Calculations on tetragonal Y5Pd2Sb [#140] with r²SCAN (remark: metallic, and in good metals electrons carry most of the heat) yield a K/μ of 2.98, a longitudinal speed of sound of 4.03 km/s, a sound velocity vT (shear mode) of 1.94 km/s, an average sound velocity of 2.18 km/s, a ΘD of 220 K and a minimum lattice thermal conductivity κ_min of 0.50 W/m·K.

With r²SCAN, we obtain for monoclinic NiFe2Se4 [#12] (remark: metallic, and in good metals electrons carry most of the heat) a K/μ of 1.78, a longitudinal speed of sound of 3.79 km/s, a sound velocity vT (shear mode) of 2.15 km/s, an average sound velocity of 2.39 km/s, a ΘD of 270 K and a minimum lattice thermal conductivity κ_min of 0.65 W/m·K.

With r²SCAN, we obtain for tetragonal La12ZnSn3 [#123] (remark: metallic, and in good metals electrons carry most of the heat) a K/μ of 1.97, a longitudinal speed of sound of 3.17 km/s, a sound velocity vT (shear mode) of 1.74 km/s, an average sound velocity of 1.94 km/s, a ΘD of 182 K and a minimum lattice thermal conductivity κ_min of 0.37 W/m·K.

Calculations on orthorhombic CsIO4 [#62] with r²SCAN yield a K/μ of 2.25, a longitudinal speed of sound of 2.51 km/s, a sound velocity vT (shear mode) of 1.33 km/s, an average sound velocity of 1.48 km/s, a ΘD of 160 K and a minimum lattice thermal conductivity κ_min of 0.38 W/m·K.